DFT results

Na2Si2O5 (amorphous), one N2 molecule, at one cell's bottleneck, in a ring of 4 Na, 3 Si and 7 O atoms, centred 1.28 Å from the nearest atom of the undisturbed glass, closest contact N to Na 2.48 Å by rev-vdW-DF2 on r²SCAN+rVV10 geometries (remark: not checked against measurements; a learned potential made the glass; bonds of the glass change; a lower path may be missing) → activation energy for permeation, from the gas phase to the top of the easiest path through the glass 1.63 eV, activation energy for diffusion, from the most stable site to the top of the easiest path through the glass 1.51 eV
TiSi2O6 (amorphous), one Kr atom, at one cell's bottleneck, in a ring of 4 Ti, 4 Si and 8 O atoms, centred 1.81 Å from the nearest atom of the undisturbed glass, closest contact Kr to O 2.78 Å by r²SCAN+rVV10 (remark: not checked against measurements; a learned potential made the glass; bonds of the glass change) → activation energy for permeation, from the gas phase to the top of the easiest path through the glass 2.00 eV, activation energy for diffusion, from the most stable site to the top of the easiest path through the glass 2.31 eV, zero-point energy (ZPE) correction to the energy barrier for permeation 0.02 eV
La2Si2O7 (amorphous), one N2 molecule, at one cell's bottleneck, in a ring of 2 La, 3 Si and 5 O atoms, centred 0.7 Å from the nearest atom of the undisturbed glass, closest contact N to O 2.47 Å by r²SCAN on r²SCAN+rVV10 geometries (remark: not checked against measurements; a learned potential made the glass; bonds of the glass change) → activation energy for permeation, from the gas phase to the top of the easiest path through the glass 2.70 eV
As2Se3 (amorphous), one H2 molecule, at one cell's bottleneck, centred 2.2 Å from the nearest atom of the undisturbed glass, closest contact H to Se 2.59 Å by PBE0-D3(BJ) on r²SCAN+rVV10 geometries (remark: not checked against measurements; a learned potential made the glass; a lower path may be missing) → activation energy for permeation, from the gas phase to the top of the easiest path through the glass 0.41 eV, activation energy for diffusion, from the most stable site to the top of the easiest path through the glass 0.53 eV
amorphous Al2O3, one triplet O2 molecule, at one cell's bottleneck, centred 1.63 Å from the nearest atom of the undisturbed glass, closest contact O to Al 2.02 Å by PBE0-D3(BJ) on r²SCAN+rVV10 geometries (remark: not checked against measurements; a learned potential made the glass; bonds of the glass change; the search can miss sites where the gas takes an electron or reacts; for the intact gas, which may also react with the glass; what the saddle joins is unconfirmed; the gas is partly an ion, which semilocal DFT favours; some of the gas's spin passes to the glass; the barrier is only a lower bound for its path; a lower path may be missing; the top is approximate, as no saddle converged) → activation energy for permeation, from the gas phase to the top of the easiest path through the glass 4.83 eV, activation energy for diffusion, from the most stable site to the top of the easiest path through the glass 4.25 eV
ZnSnO3 (amorphous), one H2 molecule, at one cell's bottleneck, centred 1.52 Å from the nearest atom of the undisturbed glass, closest contact H to O 1.85 Å by r²SCAN on r²SCAN+rVV10 geometries (remark: not checked against measurements; a learned potential made the glass; bonds of the glass change; for the intact gas, which may also react with the glass; one of the path's saddles is unconfirmed, so the barrier may be too low; a lower path may be missing) → activation energy for permeation, from the gas phase to the top of the easiest path through the glass 1.79 eV, activation energy for diffusion, from the most stable site to the top of the easiest path through the glass 1.54 eV
amorphous Y2Si2O7, one H2O molecule by rev-vdW-DF2 on r²SCAN+rVV10 geometries (remark: not checked against measurements; a learned potential made the glass; for the intact gas, which may also react with the glass; in some cells the gas reacts beyond the saddle, or a lower path may be missing, or what the saddle joins is unconfirmed, or the barrier is only a lower bound for its path, or one of the path's saddles is unconfirmed, so the barrier may be too low, or the top is approximate, as no saddle converged) → energy barrier for permeation from the gas phase to the highest saddle point on the most favourable path through the glass, median across 5 simulation cells 1.36 eV, energy barrier for diffusion along the easiest path through the glass (highest point minus lowest-energy site, median of 5 supercells) 2.31 eV
WO3 (amorphous), one Ar atom, at one cell's bottleneck, centred 2.92 Å from the nearest atom of the undisturbed glass, closest contact Ar to O 2.99 Å by r²SCAN+rVV10 (remark: not checked against measurements; a learned potential made the glass; its cells are open ones, with large voids) → activation energy for permeation, from the gas phase to the top of the easiest path through the glass -0.09 eV, activation energy for diffusion, from the most stable site to the top of the easiest path through the glass 0.17 eV, zero-point energy (ZPE) correction to the energy barrier for permeation 0.01 eV
Sc2O3 (amorphous), one N2 molecule by rev-vdW-DF2 on r²SCAN+rVV10 geometries (remark: not checked against measurements; a learned potential made the glass; for the intact gas, which may also react with the glass; in some cells a lower path may be missing, or the gas is partly an ion, which semilocal DFT favours, or one of the path's saddles is unconfirmed, so the barrier may be too low) → energy barrier for permeation from the gas phase to the highest saddle point on the most favourable path through the glass, median across 5 simulation cells 4.13 eV, energy barrier for diffusion along the easiest path through the glass (highest point minus lowest-energy site, median of 5 supercells) 2.80 eV
Si4O5N2 (amorphous), one Xe atom, at one cell's bottleneck, in a ring of 8 Si, 1 N and 7 O atoms, centred 1.84 Å from the nearest atom of the undisturbed glass, closest contact Xe to O 2.61 Å by PBE0-D3(BJ) on r²SCAN+rVV10 geometries (remark: not checked against measurements; a learned potential made the glass) → activation energy for permeation, from the gas phase to the top of the easiest path through the glass 4.70 eV, activation energy for diffusion, from the most stable site to the top of the easiest path through the glass 4.47 eV
GeSe2 (amorphous), one Ne atom, at one cell's bottleneck, in a ring of 10 Ge and 10 Se atoms, centred 2.5 Å from the nearest atom of the undisturbed glass, closest contact Ne to Se 2.78 Å by rev-vdW-DF2 on r²SCAN+rVV10 geometries (remark: not checked against measurements; a learned potential made the glass) → activation energy for permeation, from the gas phase to the top of the easiest path through the glass 0.24 eV, activation energy for diffusion, from the most stable site to the top of the easiest path through the glass 0.31 eV
amorphous Al3O3N, one Kr atom by r²SCAN+rVV10 (remark: not checked against measurements; a learned potential made the glass; in some cells a lower path may be missing, or what the saddle joins is unconfirmed, or the top is approximate, as no saddle converged, or the gas only turns or shifts at the saddle, or one of the path's saddles is unconfirmed, so the barrier may be too low) → energy barrier for permeation from the gas phase to the highest saddle point on the most favourable path through the glass, median across 5 simulation cells 6.71 eV, permeation barrier including zero-point energy, from the gas phase to the top of the easiest path through the glass (median over 5 cells) 6.74 eV, energy barrier for diffusion along the easiest path through the glass (highest point minus lowest-energy site, median of 5 supercells) 4.50 eV, zero-point-corrected migration barrier (maximum along the most favorable pathway through the glass, referenced to the deepest site, median of 5 simulation cells) 4.50 eV
amorphous SnO2, one Ar atom, at one cell's bottleneck, centred 1.53 Å from the nearest atom of the undisturbed glass, closest contact Ar to O 2.51 Å by rev-vdW-DF2 on r²SCAN+rVV10 geometries (remark: not checked against measurements; a learned potential made the glass; bonds of the glass change; what the saddle joins is unconfirmed; a lower path may be missing; the top is approximate, as no saddle converged) → activation energy for permeation, from the gas phase to the top of the easiest path through the glass 5.30 eV, activation energy for diffusion, from the most stable site to the top of the easiest path through the glass 3.00 eV
amorphous silicon nitride with excess silicon and 13 at.% incorporated H (SiN:H, simulated as Si52N56H16), one He atom by rev-vdW-DF2 on r²SCAN+rVV10 geometries (remark: not checked against measurements; the glass is a bond-switching model) → energy barrier for permeation from the gas phase to the highest saddle point on the most favourable path through the glass, median across 5 simulation cells 1.30 eV, energy barrier for diffusion along the easiest path through the glass (highest point minus lowest-energy site, median of 5 supercells) 1.24 eV
ZrO2 (amorphous), one triplet O2 molecule, at one cell's bottleneck, centred 1.53 Å from the nearest atom of the undisturbed glass, closest contact O to Zr 2.12 Å by r²SCAN on r²SCAN+rVV10 geometries (remark: not checked against measurements; a learned potential made the glass; bonds of the glass change; the search can miss sites where the gas takes an electron or reacts; for the intact gas, which may also react with the glass; the gas reacts beyond the saddle; a lower path may be missing) → activation energy for permeation, from the gas phase to the top of the easiest path through the glass 4.54 eV
TiO2 (amorphous), one triplet O2 molecule by PBE0-D3(BJ) on r²SCAN+rVV10 geometries (remark: not checked against measurements; a learned potential made the glass; the search can miss sites where the gas takes an electron or reacts; in some cells what the saddle joins is unconfirmed, or the gas is partly an ion, which semilocal DFT favours, or some of the gas's spin passes to the glass, or the barrier is only a lower bound for its path, or a lower path may be missing, or the top is approximate, as no saddle converged) → energy barrier for permeation from the gas phase to the highest saddle point on the most favourable path through the glass, median across 5 simulation cells 3.91 eV, energy barrier for diffusion along the easiest path through the glass (highest point minus lowest-energy site, median of 5 supercells) 2.82 eV
GeS2 (amorphous), one H2O molecule, at one cell's bottleneck, centred 2.97 Å from the nearest atom of the undisturbed glass, closest contact H to S 2.76 Å by rev-vdW-DF2 on r²SCAN+rVV10 geometries (remark: not checked against measurements; a learned potential made the glass; what the saddle joins is unconfirmed; the top is approximate, as no saddle converged) → activation energy for permeation, from the gas phase to the top of the easiest path through the glass -0.08 eV, activation energy for diffusion, from the most stable site to the top of the easiest path through the glass 0.41 eV
normal-density amorphous SiO2 generated by bond switching, one HCl molecule, at one cell's bottleneck, in a ring of 9 Si and 9 O atoms, centred 1.92 Å from the nearest atom of the undisturbed glass, closest contact H to O 2.20 Å by r²SCAN+rVV10 (remark: not checked against measurements; the glass is a bond-switching model) → activation energy for permeation, from the gas phase to the top of the easiest path through the glass 1.32 eV, activation energy for diffusion, from the most stable site to the top of the easiest path through the glass 1.77 eV, zero-point energy (ZPE) correction to the energy barrier for permeation 0.07 eV
amorphous SiBCN with 8% H (modelled as Si28B24N54C8H10), one NO molecule, at one cell's bottleneck, in a ring of 8 Si, 3 B and 11 N atoms, centred 1.95 Å from the nearest atom of the undisturbed glass, closest contact O to H 2.00 Å by r²SCAN+rVV10 (remark: not checked against measurements; the glass is a bond-switching model; the search can miss sites where the gas takes an electron or reacts; for the intact gas, which may also react with the glass) → activation energy for permeation, from the gas phase to the top of the easiest path through the glass 0.68 eV, zero-point energy (ZPE) correction to the energy barrier for permeation 0.05 eV
low-k organosilicate glass (SiCOH) with a 1:1 CH3:Si ratio (Si22C22O33H66 supercell), one Kr atom by rev-vdW-DF2 on r²SCAN+rVV10 geometries (remark: not checked against measurements; the glass is a bond-switching model; in some cells the gas only turns or shifts at the saddle, or the top is approximate, as no saddle converged, or what the saddle joins is unconfirmed, or the barrier is only a lower bound for its path, or one of the path's saddles is unconfirmed, so the barrier may be too low) → energy barrier for permeation from the gas phase to the highest saddle point on the most favourable path through the glass, median across 5 simulation cells 0.46 eV, energy barrier for diffusion along the easiest path through the glass (highest point minus lowest-energy site, median of 5 supercells) 0.63 eV
Ta2O5 (amorphous), one triplet O2 molecule by r²SCAN on r²SCAN+rVV10 geometries (remark: not checked against measurements; a learned potential made the glass; the search can miss sites where the gas takes an electron or reacts; in some cells the barrier is only a lower bound for its path, or one of the path's saddles is unconfirmed, so the barrier may be too low, or a lower path may be missing, or the gas only turns or shifts at the saddle, or the top is approximate, as no saddle converged) → energy barrier for permeation from the gas phase to the highest saddle point on the most favourable path through the glass, median across 5 simulation cells 2.36 eV, energy barrier for diffusion along the easiest path through the glass (highest point minus lowest-energy site, median of 5 supercells) 2.06 eV
Zr2Al2O7 (amorphous), one Kr atom by rev-vdW-DF2 on r²SCAN+rVV10 geometries (remark: not checked against measurements; a learned potential made the glass; in some cells the gas only turns or shifts at the saddle, or a lower path may be missing, or what the saddle joins is unconfirmed, or the barrier is only a lower bound for its path) → energy barrier for permeation from the gas phase to the highest saddle point on the most favourable path through the glass, median across 5 simulation cells 6.34 eV, energy barrier for diffusion along the easiest path through the glass (highest point minus lowest-energy site, median of 5 supercells) 4.16 eV
amorphous SiOCN network in which 11% of the atoms are hydrogen (simulation cell Si40O40N18C10H14), one CO molecule, at one cell's bottleneck, in a ring of 8 Si, 2 C, 1 N and 5 O atoms, centred 1.94 Å from the nearest atom of the undisturbed glass, closest contact C to H 2.32 Å by r²SCAN+rVV10 (remark: not checked against measurements; the glass is a bond-switching model; for the intact gas, which may also react with the glass) → activation energy for permeation, from the gas phase to the top of the easiest path through the glass 0.97 eV, activation energy for diffusion, from the most stable site to the top of the easiest path through the glass 1.35 eV, zero-point energy (ZPE) correction to the energy barrier for permeation 0.05 eV
MgAl2O4 (amorphous), one He atom, at one cell's bottleneck, in a ring of 3 Al, 1 Mg and 4 O atoms, centred 1.79 Å from the nearest atom of the undisturbed glass, closest contact He to Al 1.87 Å by PBE0-D3(BJ) on r²SCAN+rVV10 geometries (remark: not checked against measurements; a learned potential made the glass) → activation energy for permeation, from the gas phase to the top of the easiest path through the glass 1.68 eV, activation energy for diffusion, from the most stable site to the top of the easiest path through the glass 1.65 eV